DFT results

trigonal ordered Ga0.5Al0.5As (P3m1), 0.5 GPa / PBE+D3(BJ) / mean electron mass: 0.08 electron masses
NaFeSn2O6 (C2/c), +0.8% biaxial strain in the (001) plane / GGA-PBEsol (remark: not the ground state) / mean electron mass: 1.92 electron masses
MgZn4O5 (C2/m), +2.25% uniaxial strain along [001], other dimensions held / r²SCAN+D4 / mean electron mass: 0.24 electron masses
monoclinic NaLi2Sc3N3Cl3 (Cm), (010) in-plane biaxial strain of -1.2% / GGA-PBEsol (remark: doubtful) / mean electron mass: 0.87 electron masses
trigonal Sc3In2GaN6 (P3m1) / revTPSS / mean electron mass: 0.38 electron masses
tetragonal SrCaTi2O6 (P4mm), (001) in-plane biaxial strain of +1.2% / GGA-PBEsol (remark: doubtful) / mean electron mass: 0.59 electron masses
monoclinic ordered GeSe0.75S0.25 (Pc) / r²SCAN / mean electron mass: 0.24 electron masses
NaSbO3 (P4/mbm) / GGA-PBE / mean electron mass: 0.38 electron masses
orthorhombic lithium orthotantalate (Pmn21), uniaxial [001] strain of +0.5% / GGA-PBEsol / mean electron mass: 0.67 electron masses
monoclinic ordered ZnSe0.4Te0.6 (Cm) / GGA-PBE / mean electron mass: 0.08 electron masses
inverse spinel Zn2SnO4 (Imma) / GLLB-SC / mean electron mass: 0.27 electron masses [lab value: Zn2SnO4 (Fd-3m): electron mass 0.23 m_e]
rhombohedral LaScCr2O6 (R3), 5 GPa / r²SCAN (remark: doubtful) / mean electron mass: 1.17 electron masses
monoclinic ordered In0.25Ga0.75Se (Cm), uniaxial [100] strain of +1.5% / PBE+D3(BJ) / mean electron mass: 0.10 electron masses
Hf3ZrSe8 (P-1) / r²SCAN+D3(BJ) / mean electron mass: 0.50 electron masses
trigonal Mo2SSe2Te (P3m1) / PBE+D3(BJ) / mean electron mass: 0.59 electron masses
trigonal indium sesquioxide (P3121), (11-20) in-plane biaxial strain of -1% / r²SCAN / mean electron mass: 0.15 electron masses [lab value: unstrained In2O3 (cubic, Ia-3): electron mass 0.3 m_e]
Al3As2Sb (P3m1), +0.5% biaxial strain in the (0001) plane / WC / mean electron mass: 0.19 electron masses
monoclinic zirconium oxide / GGA-PBEsol / mean electron mass: 1.40 electron masses
La2YScO6 (P3m1) / vdW-DF / mean electron mass: 1.43 electron masses
rutile ZnF2 (P42/mnm), +2.4% biaxial strain in the (001) plane, other dimensions held / GGA-PBE / mean electron mass: 0.44 electron masses
SnGe3Si2N8 (Pm) / GGA-PBE / mean electron mass: 0.29 electron masses
Sr3In3Si2TaO14 (P321) / GGA-PBE / mean electron mass: 0.47 electron masses
rhombohedral lead metaniobate (R3), (0001) in-plane biaxial strain of -0.5% / r²SCAN / mean electron mass: 4.48 electron masses
orthorhombic TaNbO5 (Pmm2), uniaxial [001] strain of -3% / GGA-PBE / mean electron mass: 0.53 electron masses